Formula  System  Functional  Remark  H–N distance of the forming or breaking bond in the activated complex [Å]  Hf–O distance of the forming or breaking bond in the activated complex [Å]  O–H distance of the forming or breaking bond in the activated complex [Å]  Hf–N distance of the forming or breaking bond in the activated complex [Å]
amorphous HfO2 with 6.7×10¹⁴ OH/cm²  reaction O-H* + HfCp(NMe2)3 → O-Hf(C5H5)(NMe2)2* + HNMe2 (HfCp(NMe2)3 = (cyclopentadienyl)tris(dimethylamido)hafnium) at a full inhibitor layer of pyrrole (bound by pyrrole + OH* → C4H4N* + H2O; 3.3 per nm²), 1.19 nm² surface unit cell  r2SCAN+rVV10  one patch of a glass that a learned potential made  1.20  3.38  1.30  2.16